## BaCaSn2O6 in P4/mmm
SevenNet-0 (machine-learned potential) results
bulk modulus: 138 GPa

## cobalt nickel silicide (Co4NiSi10) in C2/m
MACE-MPA-0 (machine-learned potential) results
bulk modulus: 191 GPa

## Ti-Zn compound TiZn3 in Pm-3m, lattice fixed to that of VZn3
DFT (PBEsol) results
bulk modulus: 159 GPa

## Sr2HfGeO6 in Fm-3m
DFT (PBE) results
bulk modulus: 170 GPa

## NaBiS2 in Cmmm
PET-OMAD-S (machine-learned potential) results
bulk modulus: 43 GPa

## indium aluminum arsenide (InAlAs2) in Amm2
RPBE results
bulk modulus: 62 GPa

## aluminum gallium sulfide (Al3GaS6) in R3
MACE-MPA-0 (machine-learned potential) results
bulk modulus: 94 GPa

## niobium tungsten molybdenum sulfide (NbW2MoS8) in Pmm2
GFN1-xTB (tight binding) results
bulk modulus: 58 GPa

## Ca5Bi3 in P63/mcm
PET-OMAD-S (machine-learned potential) results
bulk modulus: 34 GPa

## Ni5Zn2Al3 in P4/mmm
PET-OMat-S (machine-learned potential) results
bulk modulus: 153 GPa

## copper cobalt aluminum oxide (CuCo2AlO4) in C2/m
PET-OMAD-S (machine-learned potential) results
bulk modulus: 189 GPa

## K2P4S7 in C2/c
PET-OMAD-S (machine-learned potential) results
bulk modulus: 13 GPa